{"formula": "ordered Mg0.5Zn0.5Se", "sg": "Pmc21", "xc": "r²SCAN", "band edge's slope at 300 K (conduction edge at a fixed lattice) [meV/K]": -0.26, "band edge's zero point shift (conduction edge at a fixed lattice) [meV]": -39, "band edge's shift at 300 K (conduction edge at a fixed lattice) [meV]": -99}
{"formula": "2H-YCuO2", "xc": "r²SCAN", "band edge's slope at 300 K (conduction edge at a fixed lattice) [meV/K]": -0.41, "band edge's zero point shift (conduction edge at a fixed lattice) [meV]": -132, "band edge's shift at 300 K (conduction edge at a fixed lattice) [meV]": -214}
{"formula": "YCuOSe", "sg": "P4/nmm", "xc": "r²SCAN", "band edge's slope at 300 K (valence edge at a fixed lattice) [meV/K]": 0.09, "band edge's zero point shift (valence edge at a fixed lattice) [meV]": 67, "band edge's shift at 300 K (valence edge at a fixed lattice) [meV]": 76}
{"formula": "ZnSnSbP", "sg": "Cc", "xc": "r²SCAN", "band edge's slope at 300 K (conduction edge at a fixed lattice) [meV/K]": -0.14, "band edge's zero point shift (conduction edge at a fixed lattice) [meV]": -15, "band edge's shift at 300 K (conduction edge at a fixed lattice) [meV]": -47}
{"formula": "wurtz-stannite AgCd2GaS4", "xc": "r²SCAN", "band edge's slope at 300 K (conduction edge at a fixed lattice) [meV/K]": -0.17, "band edge's zero point shift (conduction edge at a fixed lattice) [meV]": -38, "band edge's shift at 300 K (conduction edge at a fixed lattice) [meV]": -73}
{"formula": "ordered AlSb0.125As0.875", "sg": "F-43m", "xc": "r²SCAN", "band edge's slope at 300 K (valence edge at a fixed lattice) [meV/K]": 0.22, "band edge's zero point shift (valence edge at a fixed lattice) [meV]": 42, "band edge's shift at 300 K (valence edge at a fixed lattice) [meV]": 90}
{"formula": "Mg2InNbO6", "sg": "R3", "xc": "r²SCAN", "band edge's slope at 300 K (valence edge at a fixed lattice) [meV/K]": 0.40, "band edge's zero point shift (valence edge at a fixed lattice) [meV]": 295, "band edge's shift at 300 K (valence edge at a fixed lattice) [meV]": 355}
{"formula": "Mg2(BO3)F", "sg": "Pnma", "xc": "r²SCAN", "band edge's slope at 300 K (conduction edge at a fixed lattice) [meV/K]": -0.35, "band edge's zero point shift (conduction edge at a fixed lattice) [meV]": -289, "band edge's shift at 300 K (conduction edge at a fixed lattice) [meV]": -337}
{"formula": "Ba3SiO5", "sg": "I4/mcm", "xc": "r²SCAN", "band edge's slope at 300 K (valence edge at a fixed lattice) [meV/K]": 0.46, "band edge's zero point shift (valence edge at a fixed lattice) [meV]": 240, "band edge's shift at 300 K (valence edge at a fixed lattice) [meV]": 324}
{"formula": "ordered Sc0.25Al0.75N", "sg": "Cm", "xc": "r²SCAN", "band edge's slope at 300 K (conduction edge at a fixed lattice) [meV/K]": -0.36, "band edge's zero point shift (conduction edge at a fixed lattice) [meV]": -189, "band edge's shift at 300 K (conduction edge at a fixed lattice) [meV]": -245}
{"formula": "LaRhO3", "sg": "Pnma", "xc": "r²SCAN", "band edge's slope at 300 K (valence edge at a fixed lattice) [meV/K]": 0.17, "band edge's zero point shift (valence edge at a fixed lattice) [meV]": 78, "band edge's shift at 300 K (valence edge at a fixed lattice) [meV]": 106}
{"formula": "Pb3ZrTi2O9", "sg": "Cm", "xc": "r²SCAN", "band edge's slope at 300 K (conduction edge at a fixed lattice) [meV/K]": -0.13, "band edge's zero point shift (conduction edge at a fixed lattice) [meV]": -172, "band edge's shift at 300 K (conduction edge at a fixed lattice) [meV]": -193}
{"formula": "WZ gallium arsenide", "xc": "r²SCAN", "band edge's slope at 300 K (valence edge at a fixed lattice) [meV/K]": 0.12, "band edge's zero point shift (valence edge at a fixed lattice) [meV]": 18, "band edge's shift at 300 K (valence edge at a fixed lattice) [meV]": 43}
{"formula": "wurtzite boron phosphide", "xc": "r²SCAN", "band edge's slope at 300 K (conduction edge at a fixed lattice) [meV/K]": -0.07, "band edge's zero point shift (conduction edge at a fixed lattice) [meV]": -58, "band edge's shift at 300 K (conduction edge at a fixed lattice) [meV]": -66}
{"formula": "Rb2HgS2", "sg": "Pbcm", "xc": "r²SCAN", "band edge's slope at 300 K (valence edge at a fixed lattice) [meV/K]": 0.82, "band edge's zero point shift (valence edge at a fixed lattice) [meV]": 144, "band edge's shift at 300 K (valence edge at a fixed lattice) [meV]": 340}
{"formula": "Al4CO4", "sg": "Cmc21", "xc": "r²SCAN", "band edge's slope at 300 K (valence edge at a fixed lattice) [meV/K]": 0.48, "band edge's zero point shift (valence edge at a fixed lattice) [meV]": 510, "band edge's shift at 300 K (valence edge at a fixed lattice) [meV]": 589}